Calculated properties

We ran r2SCAN on r2SCAN+rVV10 geometries on a surface Mo atom (bonded to 10 Mo, and to F of the adsorbate; 0.1 Å above the adsorbate-free surface's top heavy atom; one of 4 alike) beside intact adsorbed TaF5 on clean Mo(110) (coverage 0.89 per nm²) (remark: partly dissociated, with a bond stretched by over 18%) and found that its Bader effective charge of molybdenum in the ground state is 0.16 e, its Bader charge of Mo with the core hole (hole charge included) is -0.25 e and its range (max − min) of Mo 3d5/2 shifts over like atoms in the initial-state approximation is 0.20 eV.